## dissociation of WF<sub>2</sub>Cl<sub>4</sub>⁻ into WFCl<sub>4</sub>⁻ and F in the gas phase
ωB97M-V//ωB97X-D3(BJ) results
remark: not checked against measurements; far from the other functionals
dissociation energy at 0 K: 4.81 eV